DFT results

Task: estimate the r2SCAN+rVV10 result for a surface W atom (bonded to H and 10 W, and to C of the adsorbate; level with the adsorbate-free surface's top heavy atom; one of 3 alike) beside reacted Pt(MeCp)Me3 (split into C8H13Pt (on W) and CH3 (on W)) on clean (110) surface of tungsten (at a coverage of 0.88/nm²) (remark: other products may be lower).
Answer: W-H bond distance 2.12 Å, shortest W–W bond length 2.70 Å, upper end of the W–W bond-length range 3.17 Å and bond length between surface W and adsorbate C 2.41 Å